Calculated properties

Task: estimate the MACE-MPA-0 (machine-learned potential) result for Li2SbNbO6 (space group Amm2) (remark: without LO-TO splitting).
Answer: highest zone-center phonon 854 cm⁻¹

Q: What does PET-OMAD-S (machine-learned potential) give for GeGa2Te4 (space group I-4m2) (remark: without LO-TO splitting)?
A: The highest zone-center phonon is 192 cm⁻¹.

Task: estimate the MACE-MPA-0 (machine-learned potential) result for YInGa2Al2P6 (space group Cm) (remark: without LO-TO splitting).
Answer: highest zone-center phonon 412 cm⁻¹

Q: What does MACE-MPA-0 (machine-learned potential) give for Fe2Ge3 (space group P-4c2) (remark: without LO-TO splitting)?
A: The highest zone-center phonon is 294 cm⁻¹.

Task: estimate the PBEsol result for AlBN2 (space group P3m1) (+3% biaxial strain in the (0001) plane) (remark: without LO-TO splitting).
Answer: highest zone-center phonon 1017 cm⁻¹

Task: estimate the SevenNet-l3i5+D3(BJ) (machine-learned potential) result for Sc2GaAlO6 (space group Cm) (remark: without LO-TO splitting).
Answer: highest zone-center phonon 740 cm⁻¹

Task: estimate the PBEsol result for TiO2 (space group P21/c) (lattice fixed to that of HfO2) (remark: doubtful: a control may not isolate what it is meant to, or may not be quite as described; without LO-TO splitting).
Answer: highest zone-center phonon 774 cm⁻¹
In experiments on unstrained TiO2 (rutile, P42/mnm), the highest zone-centre phonon is 826 cm⁻¹ (B2g, highest Raman-active mode).

Q: What does PET-OMAD-S (machine-learned potential) give for WMoSi4 (space group Cmmm) (-1.5% biaxial strain in the (100) plane) (remark: without LO-TO splitting)?
A: The highest zone-center phonon is 445 cm⁻¹.